Computed values

r²SCAN predicts that hexagonal AlC2PZr4 (space group P-6m2, hexagonal) has a unscreened plasma energy of free electrons of 3.64 eV, a least unscreened plasma energy over polarisations of 1.41 eV, a lowest plasmon of 18.50 eV, a sunlight absorbed by an opaque piece of 51 %, a daylight through a 10 nm film of 28 % and a width of hyperbolic range of 0.00 eV.

r²SCAN predicts that orthorhombic NbW14Zr (space group Cmmm, orthorhombic) has a volume of 16.3 Å³/atom.

r2SCAN+rVV10 gives monoclinic NaPaRb2S4 (space group P2/m, monoclinic) an electrons per atom (filled shells, Rb 4p) of 6.0, a band centre from the valence band top (filled shells, Rb 4p) of -10.31 eV, an electrons per atom (filled shells, Pa 6d) of 2.7, an electrons per atom (filled shells, Pa 5f) of 1.7, a band centre from the valence band top (filled shells, Pa 5f) of -0.95 eV and an electrons per atom (filled shells, S 3p) of 4.8.

r²SCAN predicts that alpha-magnesium pyrophosphate has an elastic constant (C44) of 66.6 GPa, an elastic constant (C55) of 67.5 GPa, an elastic constant (C66) of 79.1 GPa, an elastic constant (C15) of -19.6 GPa, an elastic constant (C25) of -22.7 GPa and an elastic constant (C35) of 0.3 GPa.

r²SCAN gives BaNiSn2Ge (space group I4mm) a quadrupole coupling size (Ni) of 6.03 MHz, a highest NQR line (Ni) of 3.02 MHz, a field gradient Vzz (Sn) of 20.3 ×10²¹ V/m², a field gradient's asymmetry (Sn) of 0.02, a field gradient Vzz (Ge) of -5.92 ×10²¹ V/m² and a field gradient's asymmetry (Ge) of 0.00.

r²SCAN gives monoclinic Ni2Y2Zn (space group C2/c, monoclinic) (remark: metallic, and in good metals electrons carry most of the heat) a bulk over shear modulus of 3.03, a longitudinal sound speed of 4.46 km/s, a transverse sound speed of 2.13 km/s, a mean sound speed of 2.40 km/s, a Debye temperature of 271 K and a minimum lattice thermal conductivity of 0.70 W/(m K).

r²SCAN gives rhombohedral Ba6CuIr (space group R-3, rhombohedral) a plasma frequency of 1.94 eV, a rms Fermi velocity of 2.92 ×10⁵ m/s, a resistivity times mean free path of 42.4 ×10⁻¹⁶ Ω m², a lowest plasma frequency of 1.73 eV, a highest plasma frequency of 2.29 eV and a resistivity times mean free path along best axis of 31.0 ×10⁻¹⁶ Ω m².

r²SCAN predicts that monoclinic ordered Hf0.5Ti1.5N (space group C2/m, monoclinic) has a mean Bader charge (Hf) of 1.72 e, a mean Bader charge (Ti) of 0.75 e and a mean Bader charge (N) of -1.99 e.

r²SCAN predicts that the 193Ir Mössbauer effect in monoclinic Ba4CeIr3O12 (space group C2/m, monoclinic) has a mean isomer shift against Ir metal of -0.81 mm/s.

r²SCAN gives CaPd2Zn9 (space group P6/mmm) a width of hyperbolic range of 0.00 eV and a mean interband ε2 from 800 to 2500 nm of 51.

r²SCAN predicts that tetragonal LuNi2Si2 (space group I4/mmm, tetragonal) has a unscreened plasma energy of free electrons of 5.21 eV, a least unscreened plasma energy over polarisations of 4.67 eV, a lowest plasmon of 17.49 eV, a plasmonic quality −ε1/ε2 at 633 nm of 0.25, a sunlight absorbed by an opaque piece of 41 % and a daylight through a 10 nm film of 41 %.

r²SCAN gives tetragonal InMg3Ni4 (space group P4/mmm, tetragonal) a site moments (Ni) of 0.33 μB.

r²SCAN predicts that orthorhombic Ag3Cu2Pd3 (space group Immm, orthorhombic) has a states at the Fermi level of 0.23 per eV per atom.

r2SCAN+U gives double perovskite Ca2MnO6Re a shear modulus of 65.6 GPa, a Young's modulus of 170 GPa, a Poisson ratio of 0.30, a density of 5.83 g/cm³, a hydrostatic bulk modulus of 141 GPa and a universal anisotropy index of 0.12.

r²SCAN predicts that orthorhombic AgLa (space group Cmcm, orthorhombic) has a nearest neighbours (Ag–Ag) of 2.98 Å and a nearest neighbours (La–Ag) of 3.21 Å.

r2SCAN+rVV10 gives monoclinic In3Sc2Se6Y (space group C2/m, monoclinic) a field gradient Vzz (Y) of 1.06 ×10²¹ V/m², a field gradient's asymmetry (Y) of 0.91, a field gradient Vzz (Sc) of 0.27 ×10²¹ V/m², a field gradient's asymmetry (Sc) of 0.69, a quadrupole coupling size (Sc) of 1.44 MHz and a highest NQR line (Sc) of 0.294 MHz.

r²SCAN predicts that orthorhombic As2Rh5Sr (space group Immm, orthorhombic) has a mean Bader basin volume (Sr) of 17.1 Å³, a mean Bader basin volume (Rh) of 17.5 Å³ and a mean Bader basin volume (As) of 15.1 Å³.

r2SCAN+rVV10 gives monoclinic Cl12GeSn5 (space group C2/m, monoclinic) an energy above hull of 101 meV/atom, a cohesive energy of 3.14 eV/atom, a density of 3.51 g/cm³ and a formation energy with spin-orbit coupling of -1.065 eV/atom.

r²SCAN gives SrPd2AsP (space group I4/mmm) a mean Bader charge (Sr) of 1.44 e, a mean Bader charge (Pd) of -0.31 e, a mean Bader charge (As) of -0.49 e and a mean Bader charge (P) of -0.34 e.

r2SCAN+U predicts that monoclinic Li3Ni2O6Pt (space group C2/m, monoclinic) has a volume of 9.1 Å³/atom.

HSE06 predicts that monoclinic C6H10N8O8Zn3 (space group P21/c, monoclinic) has a calculated least direct gap of 6.23 eV and a calculated band gap with spin-orbit coupling of 6.21 eV.

r²SCAN gives trigonal GaIrO6Y (space group P-31c, trigonal) a nearest neighbours (Ir–O) of 1.93 Å, a nearest neighbours (Ga–O) of 1.97 Å and a nearest neighbours (Y–O) of 2.29 Å.

r²SCAN gives Zr2Rh5Sb (space group Pbam) an interband ε2 (3 eV) of 23 and an interband ε2 (5 eV) of 12.

r²SCAN predicts that orthorhombic P3Zn (space group Pmmn, orthorhombic) has an interband ε2 (3 eV) of 6.3 and an interband ε2 (5 eV) of 18.

r²SCAN predicts that orthorhombic Ac2AgF8Rb (space group Pmmm, orthorhombic) has a calculated least direct gap with spin-orbit coupling of 3.69 eV.

r²SCAN predicts that tetragonal Ba2In4Pd3Pt (space group P-4m2, tetragonal) has a resistivity times mean free path along worst axis of 40.7 ×10⁻¹⁶ Ω m².

r2SCAN+rVV10 shifted to the HSE06 gap predicts that monoclinic Ge(SO4)2 (germanium(IV) sulfate) (space group C2/c, monoclinic) has a refractive index at 589 nm (nearly perpendicular to the bc plane) of 1.60, a refractive index at 589 nm (at 6° from c) of 1.66 and a refractive index at 589 nm (along b) of 1.67.

r²SCAN gives orthorhombic Co3MnZn2 (space group Cmmm, orthorhombic) a volume of 11.9 Å³/atom.

r²SCAN predicts that orthorhombic Na5O5V (space group Pbcm, orthorhombic) has a calculated least direct gap of 2.50 eV.

r2SCAN+rVV10 gives monoclinic F2MnS6 (space group C2/m, monoclinic) a gap slope with pressure of 13.7 meV/GPa, a calculated gap slope with log volume of -0.44 eV, a log moment slope with log volume of 0.04 and a hydrostatic bulk modulus of 31.9 GPa.

r²SCAN predicts that tetragonal CIrPdY2 (space group P4/mmm, tetragonal) has an absorption of a small sphere in water (400 to 700 nm) of 21 μm²/μm³ and an absorption of a small sphere in water (700 to 1350 nm) of 8.4 μm²/μm³.

r²SCAN gives hexagonal Cu6InZn (space group P-6m2, hexagonal) a mean Bader basin volume (Cu) of 12.5 Å³, a mean Bader basin volume (Zn) of 12.5 Å³ and a mean Bader basin volume (In) of 15.5 Å³.